Simulation summary

yttrium dodecaboride in No. 225 was studied in r2SCAN+D3(BJ), where its density of states within about 0.4 eV of the Fermi level equals 0.072 states/eV per atom. thiourea (CH₄N₂S) phase VI (P = 3 GPa) was studied in HSE06+D3, where its calculated smallest direct gap equals 4.351 eV and its hole mass (harmonic mean over directions) equals 1.607 m_e. Within rSCAN, Pd2Pb in P63/mmc (+2% biaxial strain in the (0001) plane) (remark: doubtful: the average over energy may be far from the value at the Fermi level itself, and can even change the other way) is found to have a density of states within about 0.2 eV of the Fermi level of 0.479 states/eV per atom. vanadium monoboride in No. 62 was studied in TM, where its density of states within about 0.2 eV of the Fermi level equals 0.258 states/eV per atom.